formula & symmetry & system & method & remark & result \\
\hline
Zr4B3C & Pm-3m & - & DFT (PBEsol) & doubtful: two programs disagree under PBEsol & index of refraction n for 589 nm light 2.453; 589 nm extinction coefficient 2.584; index of refraction n for 193 nm light 1.583 \\
CuCo4Mo & I422 & - & DFT (r2SCAN) & doubtful: two programs disagree under PBEsol & index of refraction n for 589 nm light 4.019; 589 nm extinction coefficient 3.926; 193 nm extinction coefficient 2.302 \\
NiPt3Si8 & Pm-3m & -1.2% biaxial strain in the (110) plane & DFT (r2SCAN) & doubtful & index of refraction n for 589 nm light 3.478; 589 nm extinction coefficient 1.575 \\
Ga6As3P2Sb & Cm & +3% uniaxial deformation along [001] & hybrid DFT (HSE06) & doubtful & index of refraction n for 589 nm light 4.420; 589 nm extinction coefficient 0.888 \\
Bi8AuAg & C222 & - & BEEF-vdW & - & index of refraction n for 589 nm light 2.607; index of refraction n for 193 nm light 0.694; 193 nm extinction coefficient 1.784 \\
Pt2Se3 & Cmcm & - & r2SCAN+rVV10 & doubtful & index of refraction n for 589 nm light 3.158 \\
Mn3B & Pnma & - & DFT (r2SCAN) & - & index of refraction n for 589 nm light 2.727; index of refraction n for 193 nm light 1.480 \\
WAlCu & I4mm & - & DFT (PBEsol) & doubtful: two programs disagree under PBEsol & index of refraction n for 589 nm light 4.347; 193 nm extinction coefficient 2.474 \\
Au3Ge & Pmmn & - & BEEF-vdW & doubtful & index of refraction n for 589 nm light 2.801 \\
V7Si & I4/mmm & - & DFT (PBEsol) & - & index of refraction n for 589 nm light 3.605; index of refraction n for 193 nm light 1.094 \\
AlBiS & Pnma & - & mBEEF & - & index of refraction n for 589 nm light 2.783; 589 nm extinction coefficient 0.949; index of refraction n for 193 nm light 1.619; 193 nm extinction coefficient 1.708 \\
V3B2 & P4/mbm & +1.6% biaxial strain in the (001) plane, other dimensions held & DFT (PBEsol) & - & index of refraction n for 589 nm light 3.575 \\